Compound  Symmetry  System  Theory  Remark  Result
SrCaVMnO6  No. 47  -  MACE-MPA-0 (machine-learned potential)  -  lowest ω_opt(Γ) (< 0 if imaginary) -206.7 1/cm
ScInN2  C2/m  -  SevenNet-0 (machine-learned potential)  -  mean atomic volume 12.3 Å^3/atom
W3S4Se2  -  sheet  WC  doubtful  CBM depth below vacuum 3.43 eV
YInN2  No. 8  -  r2SCAN meta-GGA  doubtful  directionally averaged hole effective mass (harmonic mean) 0.878 m_0
Ba2ZrTiO6  Fm-3m  +4.5% biaxial strain in the (001) plane  DFT (PBEsol)  -  mean atomic volume 14.5 Å^3/atom
TiHfCN  No. 160  +3% uniaxial strain along [0001], other dimensions held  AM05  -  density of electronic states g(E) within roughly 0.2 eV on either side of the Fermi level 0.311 states/eV per atom; Fermi-surface average of vF 6.504 10⁵ m/s
NbSSe  -  sheet, +1% biaxial strain in its plane  PET-OMAD-S (machine-learned potential)  -  ΔE vs. the undeformed cell 2.120 meV per atom; avg. in-plane σ2D (tension > 0) 1.025 N/m
Ge2Si  No. 74  -  HSE06@PBE  -  theoretical lowest direct bandgap 0.976 eV